{"compound": "gaseous AlH2(NEtMe2)", "system": "name: (ethyldimethylamine)dihydridoaluminium", "method": "binary-encounter-Bethe (BEB) theory on Hartree-Fock orbitals with an ωB97M-V threshold", "remark": "not checked against measurements", "total electron-impact ionization cross section at 8 eV [Å²]": 0.957, "total electron-impact ionization cross section at 10 eV [Å²]": 1.66, "total electron-impact ionization cross section at 12 eV [Å²]": 2.49, "total electron-impact ionization cross section at 15 eV [Å²]": 4.01, "total electron-impact ionization cross section at 20 eV [Å²]": 7.49, "total electron-impact ionization cross section at 30 eV [Å²]": 12.6}